Relaxed structures from a DFT study of Li on Zn's site at the S core of the 30° Shockley partial in ZnS (F-43m)

They can include metastable forms and reference structures, such as a clean host or a free molecule. Learned potentials proposed many of the starting structures, and made any amorphous part.

The defect in the dipole's cell (LiS288Zn287, charge -1), relaxed in r2SCAN:
576
Lattice="20.4859 -18.6917 0.9476 19.2474 18.6917 -1.1336 0 0 15.2456" pbc="T T T"
Zn 12.665 9.667 -0.465
Zn 25.904 9.769 -0.527
S 12.691 12.037 -0.46
S 25.899 12.073 -0.489
S 21.559 5.835 -0.361
Zn 17.098 6.574 -0.363
Zn 23.733 6.64 -0.422
S 17.105 8.922 -0.398
S 23.717 8.958 -0.441
Zn 19.3 9.707 -0.393
S 19.318 12.044 -0.376
Zn 14.91 12.791 -0.39
Zn 21.522 12.845 -0.404
Zn 21.612 3.508 -0.273
S 21.554 15.174 -0.34
Zn 17.181 15.931 -0.303
S 24.025 -0.402 -0.07
Zn 19.599 0.39 -0.084
Zn 26.15 0.441 -0.101
Zn 13.011 0.353 0.013
S 22.006 -3.501 0.095
Zn 17.552 -2.719 0.096
Zn 24.196 -2.742 0.118
S 15.389 -3.518 0.17
S 28.748 -3.444 0.222
Zn 28.737 -5.837 0.309
S 13.266 -6.655 0.358
Zn 11.041 -2.726 0.401
Zn 30.989 -2.784 0.54
Zn 8.86 -5.834 0.554
S 8.843 -3.545 0.64
S 35.442 -3.548 0.626
Zn 4.522 -2.705 0.741
S 4.58 -0.376 0.848
S 31.177 -0.403 0.806
S 37.769 -0.416 0.755
Zn 35.605 0.378 0.801
Zn 9.147 0.323 0.942
Zn 2.425 0.41 0.912
S 35.743 2.708 0.981
Zn 4.829 3.514 1.089
Zn 31.469 3.602 1.113
S 9.332 2.684 1.196
S 31.448 5.894 1.182
Zn 7.13 6.583 1.239
Zn 29.252 0.626 1.318
S 29.255 2.871 1.349
S 11.559 5.758 1.409
Zn 27.023 6.692 1.356
S 27.015 8.991 1.368
Zn 24.817 12.875 1.428
Zn 11.61 3.352 1.452
S 24.857 5.859 1.481
Zn 13.76 6.527 1.483
Zn 20.431 6.609 1.542
S 13.775 8.9 1.451
S 20.417 8.941 1.512
Zn 15.979 9.672 1.502
Zn 22.609 9.741 1.47
S 16.008 12.025 1.517
S 22.615 12.064 1.494
Zn 18.218 12.811 1.533
S 16.154 2.705 1.639
S 22.742 2.719 1.642
Zn 18.318 3.488 1.649
Zn 24.887 3.546 1.56
S 18.248 5.825 1.552
S 18.262 15.152 1.596
Zn 20.479 15.959 1.575
S 20.734 -0.398 1.836
S 27.324 -0.385 1.833
Zn 16.317 0.376 1.833
Zn 22.892 0.396 1.819
S 14.185 -0.429 1.916
S 23.072 -15.945 2.024
S 18.687 -3.505 2.009
S 25.356 -3.489 2.042
Zn 20.865 -2.728 1.989
Zn 18.707 -15.176 2.056
S 18.763 -12.845 2.125
S 25.372 -12.828 2.114
Zn 20.974 -12.054 2.096
S 20.986 -9.717 2.118
Zn 23.195 -8.946 2.123
S 16.556 -6.619 2.149
S 23.185 -6.6 2.091
Zn 18.741 -5.83 2.09
Zn 25.39 -5.847 2.129
Zn 27.563 -2.756 2.09
Zn 14.266 -2.733 2.081
Zn 14.413 -12.04 2.21
S 14.393 -9.735 2.249
S 27.619 -9.736 2.192
Zn 16.586 -8.935 2.165
S 29.846 -6.606 2.234
Zn 29.837 -8.987 2.283
Zn 12.162 -5.867 2.273
S 12.13 -3.588 2.269
Zn 9.973 -8.93 2.392
S 9.957 -6.634 2.443
Zn 32.074 -5.893 2.387
S 32.11 -3.524 2.448
Zn 34.352 -2.78 2.534
S 5.585 -3.504 2.634
Zn 7.805 -2.683 2.562
S 7.843 -0.381 2.738
S 34.48 -0.428 2.695
Zn 32.352 0.423 2.735
Zn 38.879 0.39 2.67
S 1.313 -0.394 2.809
Zn 5.715 0.409 2.753
Zn 34.696 3.521 2.896
S 5.931 2.749 2.991
S 32.481 2.732 3.002
Zn 8.216 3.432 3.085
Zn 30.352 6.681 3.103
S 8.219 5.809 3.159
Zn 28.119 3.641 3.267
S 28.145 5.925 3.25
Zn 10.453 6.532 3.292
S 10.452 8.917 3.254
Zn 12.666 9.664 3.348
Zn 25.905 9.77 3.284
S 25.9 12.075 3.323
S 12.772 2.666 3.441
S 14.91 5.8 3.412
Zn 17.103 6.572 3.449
Zn 23.734 6.641 3.39
S 17.1 8.919 3.413
S 23.718 8.959 3.37
Zn 19.298 9.705 3.418
S 12.69 12.032 3.351
S 19.316 12.043 3.435
Zn 14.908 12.788 3.422
Zn 21.521 12.844 3.407
S 26.011 2.746 3.47
Zn 14.955 3.446 3.503
Zn 21.62 3.509 3.542
S 21.56 5.836 3.451
S 21.554 15.174 3.471
Zn 17.18 15.93 3.508
S 19.457 2.715 3.569
S 10.941 -0.541 3.712
S 24.026 -0.402 3.741
Zn 19.611 0.388 3.732
Zn 26.151 0.441 3.71
S 17.456 -0.403 3.756
Zn 13 0.334 3.801
Zn 21.995 -15.168 3.932
S 22.006 -3.5 3.906
Zn 17.56 -2.725 3.911
Zn 24.196 -2.741 3.928
S 19.774 -15.966 3.956
S 22.059 -12.828 4
Zn 17.684 -12.052 4.037
Zn 24.283 -12.058 4.015
S 24.3 -9.708 4.033
Zn 19.882 -8.94 4.024
S 19.862 -6.609 3.998
S 26.522 -6.593 4.046
Zn 22.056 -5.838 3.99
S 15.396 -3.523 3.991
S 28.748 -3.444 4.034
S 15.479 -12.852 4.105
S 17.683 -9.728 4.065
Zn 26.52 -8.96 4.087
Zn 15.442 -5.833 4.061
Zn 28.735 -5.835 4.122
Zn 13.291 -8.953 4.165
S 13.268 -6.655 4.172
Zn 11.041 -2.727 4.21
S 11.083 -9.713 4.284
Zn 8.86 -5.83 4.365
S 35.44 -3.551 4.437
Zn 30.989 -2.784 4.351
S 8.842 -3.539 4.45
Zn 4.522 -2.703 4.551
S 31.177 -0.403 4.618
S 37.767 -0.418 4.566
Zn 35.603 0.378 4.612
S 4.583 -0.373 4.654
Zn 2.426 0.41 4.721
Zn 9.14 0.316 4.769
S 35.741 2.707 4.792
Zn 4.84 3.515 4.895
Zn 31.47 3.602 4.925
S 9.324 2.682 5.02
S 31.448 5.894 4.994
Zn 29.253 0.626 5.13
Zn 7.127 6.586 5.057
S 29.256 2.871 5.161
S 11.557 5.763 5.226
Zn 27.024 6.693 5.167
S 27.016 8.992 5.179
Zn 24.815 12.874 5.24
Zn 11.578 3.368 5.291
S 24.858 5.859 5.293
Zn 13.763 6.532 5.308
S 13.774 8.901 5.265
S 20.415 8.938 5.323
Zn 15.98 9.672 5.316
Zn 22.607 9.739 5.281
S 16.007 12.024 5.328
S 22.613 12.063 5.306
Zn 18.217 12.81 5.344
S 16.126 2.706 5.434
Zn 24.89 3.547 5.372
S 18.243 5.822 5.364
Zn 20.428 6.606 5.354
S 18.261 15.151 5.407
Zn 20.477 15.958 5.385
S 22.746 2.719 5.456
Zn 18.301 3.484 5.455
S 27.324 -0.384 5.645
Zn 16.313 0.375 5.643
Zn 22.896 0.395 5.632
S 14.172 -0.413 5.715
S 20.739 -0.4 5.652
S 23.081 -15.944 5.831
S 18.691 -3.508 5.824
Zn 20.869 -2.73 5.802
Zn 18.704 -15.175 5.866
S 18.761 -12.844 5.936
S 25.372 -12.827 5.922
Zn 20.971 -12.052 5.907
S 20.985 -9.715 5.93
Zn 23.192 -8.943 5.934
S 23.183 -6.598 5.902
Zn 18.744 -5.832 5.904
Zn 25.388 -5.845 5.94
S 25.356 -3.488 5.853
Zn 27.563 -2.754 5.901
Zn 14.262 -2.724 5.891
Zn 14.413 -12.04 6.022
S 27.619 -9.735 6.001
Zn 16.587 -8.937 5.978
S 16.559 -6.622 5.963
S 29.846 -6.612 6.043
S 14.394 -9.735 6.062
Zn 29.838 -8.993 6.093
Zn 12.162 -5.863 6.084
S 12.127 -3.581 6.08
Zn 9.973 -8.928 6.203
Zn 32.073 -5.895 6.199
S 9.957 -6.632 6.253
S 32.11 -3.525 6.259
Zn 34.352 -2.781 6.345
S 5.582 -3.505 6.444
Zn 7.801 -2.684 6.376
S 34.48 -0.429 6.507
Zn 32.353 0.423 6.546
Zn 38.877 0.389 6.479
S 1.312 -0.394 6.616
S 7.837 -0.383 6.555
Zn 5.71 0.41 6.566
Zn 34.697 3.521 6.709
S 5.926 2.75 6.801
S 32.481 2.732 6.813
Zn 8.209 3.434 6.918
Zn 30.352 6.682 6.915
S 8.217 5.812 6.97
Zn 28.12 3.641 7.08
S 28.146 5.925 7.062
Zn 10.45 6.534 7.123
S 10.451 8.919 7.064
Zn 25.904 9.769 7.095
S 25.899 12.075 7.134
S 12.761 2.67 7.231
S 14.907 5.801 7.228
Zn 23.733 6.64 7.201
S 17.1 8.919 7.226
S 23.717 8.958 7.181
Zn 12.666 9.665 7.166
Zn 19.298 9.705 7.23
S 12.69 12.033 7.162
S 19.315 12.042 7.247
Zn 14.909 12.789 7.234
Zn 21.519 12.844 7.218
S 26.012 2.746 7.283
Zn 14.946 3.445 7.319
S 21.559 5.835 7.262
Zn 17.101 6.572 7.264
S 21.551 15.173 7.282
Zn 17.181 15.93 7.32
S 19.451 2.715 7.372
Zn 21.615 3.508 7.35
S 10.933 -0.537 7.516
Zn 19.605 0.388 7.542
Zn 26.152 0.442 7.523
S 17.449 -0.401 7.564
S 24.027 -0.402 7.555
Zn 12.993 0.337 7.62
Zn 21.992 -15.167 7.735
S 22.008 -3.501 7.72
Zn 17.557 -2.723 7.722
Zn 24.198 -2.741 7.742
S 19.772 -15.966 7.764
S 22.058 -12.828 7.808
Zn 24.281 -12.056 7.825
S 24.299 -9.706 7.843
Zn 19.883 -8.941 7.838
S 19.863 -6.61 7.812
Zn 22.058 -5.839 7.804
S 15.393 -3.52 7.798
S 28.748 -3.443 7.843
S 15.48 -12.853 7.917
Zn 17.684 -12.053 7.85
S 17.684 -9.729 7.878
Zn 26.519 -8.958 7.897
S 26.522 -6.591 7.856
Zn 15.441 -5.83 7.871
Zn 28.735 -5.834 7.93
Zn 13.291 -8.951 7.977
S 13.267 -6.653 7.983
Zn 11.037 -2.721 8.026
S 11.082 -9.712 8.095
Zn 8.86 -5.832 8.176
S 35.441 -3.551 8.248
Zn 30.989 -2.784 8.162
S 8.841 -3.541 8.26
Zn 4.519 -2.705 8.363
S 31.177 -0.403 8.429
S 37.769 -0.417 8.378
Zn 35.605 0.378 8.423
S 4.574 -0.375 8.461
Zn 2.419 0.41 8.53
Zn 9.148 0.329 8.596
S 35.743 2.707 8.604
Zn 4.819 3.52 8.697
Zn 31.47 3.602 8.736
S 9.322 2.687 8.834
S 31.449 5.894 8.805
Zn 29.253 0.627 8.942
Zn 7.126 6.591 8.872
S 29.256 2.871 8.973
S 11.555 5.761 9.038
Zn 27.023 6.693 8.979
S 27.015 8.992 8.99
Zn 11.599 3.35 9.14
S 24.857 5.859 9.104
Zn 13.756 6.529 9.13
S 13.774 8.902 9.078
S 20.416 8.939 9.134
Zn 15.978 9.672 9.13
Zn 22.607 9.739 9.092
S 16.008 12.025 9.14
S 22.612 12.062 9.117
Zn 24.814 12.872 9.051
S 16.132 2.709 9.236
Zn 24.886 3.546 9.183
S 18.246 5.823 9.175
Zn 20.429 6.607 9.165
Zn 18.217 12.811 9.157
S 18.262 15.152 9.219
Zn 20.478 15.959 9.198
S 22.742 2.719 9.265
Zn 18.301 3.485 9.263
Zn 22.893 0.396 9.443
S 14.164 -0.416 9.524
S 20.735 -0.399 9.462
S 27.325 -0.385 9.457
Zn 16.299 0.38 9.452
S 23.066 -15.944 9.636
S 18.689 -3.506 9.635
Zn 20.866 -2.728 9.614
Zn 18.707 -15.176 9.678
S 18.763 -12.845 9.748
S 25.369 -12.823 9.729
Zn 20.974 -12.054 9.72
S 20.987 -9.717 9.742
Zn 23.196 -8.946 9.748
S 23.186 -6.6 9.715
Zn 18.743 -5.83 9.716
S 25.358 -3.489 9.666
Zn 27.564 -2.756 9.714
Zn 14.258 -2.72 9.7
Zn 14.414 -12.04 9.834
S 27.618 -9.73 9.809
Zn 16.587 -8.936 9.789
S 16.558 -6.62 9.773
Zn 25.391 -5.847 9.753
S 14.394 -9.735 9.872
Zn 29.837 -8.984 9.903
S 29.846 -6.604 9.851
Zn 12.16 -5.859 9.896
S 12.124 -3.58 9.892
Zn 9.973 -8.928 10.015
Zn 32.074 -5.893 10.011
S 9.956 -6.632 10.065
S 32.111 -3.523 10.07
Zn 34.353 -2.779 10.157
Zn 7.797 -2.69 10.186
S 5.578 -3.508 10.255
S 34.481 -0.428 10.318
Zn 38.88 0.39 10.292
S 1.314 -0.394 10.431
S 7.819 -0.392 10.354
Zn 5.698 0.414 10.373
Zn 32.353 0.424 10.358
Zn 34.698 3.521 10.52
S 5.89 2.749 10.597
S 32.482 2.733 10.625
Zn 8.172 3.429 10.73
Zn 30.351 6.681 10.726
S 8.217 5.817 10.773
Zn 28.119 3.641 10.891
S 28.145 5.925 10.873
Zn 10.461 6.54 10.949
S 10.449 8.934 10.867
Zn 25.904 9.769 10.907
S 25.898 12.073 10.945
S 12.77 2.679 11.039
S 14.913 5.805 11.039
Zn 23.733 6.64 11.012
S 17.105 8.922 11.037
S 23.717 8.957 10.992
Zn 12.664 9.667 10.979
Zn 19.3 9.707 11.041
S 12.691 12.038 10.973
Zn 14.91 12.791 11.046
Zn 21.521 12.845 11.03
S 26.011 2.746 11.094
Zn 14.915 3.439 11.114
S 21.559 5.835 11.073
Zn 17.098 6.573 11.075
S 19.318 12.044 11.058
S 21.554 15.174 11.094
Zn 17.182 15.931 11.131
S 19.447 2.717 11.183
Zn 21.611 3.508 11.162
S 10.917 -0.533 11.338
Zn 26.151 0.441 11.334
S 17.443 -0.398 11.372
S 24.026 -0.402 11.365
Zn 12.961 0.391 11.415
Zn 19.599 0.39 11.352
S 22.007 -3.501 11.531
Zn 17.553 -2.719 11.532
S 19.774 -15.966 11.577
Zn 21.996 -15.169 11.552
S 22.061 -12.829 11.622
Zn 24.286 -12.061 11.641
Zn 19.884 -8.941 11.649
S 19.863 -6.61 11.623
Zn 22.058 -5.839 11.615
S 15.391 -3.519 11.608
Zn 24.197 -2.742 11.553
S 15.48 -12.852 11.729
Zn 17.685 -12.053 11.661
S 17.684 -9.729 11.689
S 24.303 -9.71 11.656
Zn 26.524 -8.962 11.712
S 26.524 -6.593 11.669
Zn 15.44 -5.827 11.681
Zn 28.738 -5.836 11.744
S 28.749 -3.444 11.656
Zn 13.29 -8.951 11.787
S 13.267 -6.654 11.792
Zn 11.032 -2.712 11.839
S 11.082 -9.713 11.906
Zn 8.858 -5.831 11.988
Zn 30.99 -2.784 11.974
S 8.837 -3.543 12.073
S 35.442 -3.548 12.06
Zn 4.522 -2.704 12.176
S 31.177 -0.402 12.241
S 37.769 -0.416 12.19
Zn 35.605 0.378 12.235
S 4.582 -0.375 12.281
Zn 2.426 0.41 12.346
Zn 9.101 0.357 12.37
S 35.743 2.707 12.416
Zn 4.834 3.51 12.521
Zn 31.47 3.602 12.547
S 9.239 2.667 12.603
S 31.448 5.894 12.616
Zn 7.136 6.58 12.679
Zn 29.253 0.626 12.752
S 29.255 2.871 12.784
S 11.558 5.802 12.839
Zn 27.022 6.692 12.79
S 27.015 8.991 12.802
S 24.857 5.858 12.915
Zn 13.731 6.536 12.925
S 13.785 8.916 12.887
S 20.417 8.939 12.946
Zn 15.983 9.68 12.939
Zn 22.608 9.739 12.904
S 22.613 12.062 12.928
Zn 24.815 12.872 12.862
S 16.123 2.713 13.05
Li 11.547 3.353 12.952
Zn 24.886 3.546 12.994
S 18.246 5.823 12.986
Zn 20.428 6.607 12.977
S 16.012 12.032 12.951
Zn 18.221 12.815 12.967
S 18.264 15.155 13.031
Zn 20.48 15.96 13.009
S 22.741 2.719 13.076
Zn 18.291 3.484 13.073
S 14.155 -0.41 13.323
S 20.733 -0.398 13.271
S 27.325 -0.385 13.268
Zn 16.289 0.385 13.258
Zn 22.891 0.395 13.253
S 18.687 -3.505 13.444
Zn 20.864 -2.728 13.424
S 23.072 -15.945 13.454
Zn 18.708 -15.176 13.49
S 25.375 -12.83 13.545
Zn 20.975 -12.055 13.532
S 23.186 -6.601 13.526
Zn 18.742 -5.829 13.526
S 25.357 -3.489 13.477
Zn 27.564 -2.756 13.525
Zn 14.254 -2.71 13.506
S 18.763 -12.845 13.56
Zn 14.413 -12.04 13.644
S 20.987 -9.717 13.553
S 27.623 -9.736 13.625
Zn 16.587 -8.935 13.6
Zn 23.196 -8.947 13.559
S 16.557 -6.619 13.583
Zn 25.391 -5.848 13.564
S 14.393 -9.735 13.683
Zn 29.843 -8.992 13.716
S 29.847 -6.607 13.666
Zn 12.16 -5.863 13.705
S 12.125 -3.584 13.699
Zn 9.973 -8.929 13.826
Zn 32.075 -5.893 13.822
S 9.956 -6.634 13.876
S 32.111 -3.522 13.882
Zn 34.353 -2.779 13.968
Zn 7.801 -2.69 14.001
S 5.581 -3.508 14.069
S 34.481 -0.428 14.13
Zn 38.88 0.39 14.104
S 1.315 -0.393 14.244
S 7.837 -0.396 14.18
Zn 5.715 0.409 14.193
Zn 32.353 0.423 14.169
Zn 34.697 3.521 14.331
S 5.905 2.745 14.434
S 32.482 2.733 14.436
Zn 8.202 3.418 14.494
Zn 30.351 6.681 14.537
S 8.22 5.806 14.594
Zn 28.118 3.641 14.702
S 28.145 5.925 14.684
Zn 10.463 6.539 14.704
S 10.449 8.933 14.694
S 14.914 5.801 14.842
S 12.834 2.632 14.916
S 26.01 2.746 14.905
S 19.448 2.717 14.994
Zn 14.959 3.437 14.96
S 10.953 -0.544 15.154
S 17.443 -0.398 15.179
S 19.775 -15.966 15.39
Zn 21.997 -15.169 15.365
S 22.062 -12.83 15.434
Zn 24.287 -12.062 15.449
S 19.862 -6.61 15.433
Zn 22.057 -5.839 15.425
S 15.48 -12.852 15.54
Zn 17.685 -12.053 15.472
S 17.684 -9.728 15.5
S 24.303 -9.71 15.467
Zn 26.524 -8.963 15.521
Zn 19.883 -8.941 15.459
S 26.524 -6.594 15.481
Zn 15.439 -5.827 15.491
Zn 13.29 -8.952 15.598
S 11.082 -9.713 15.718
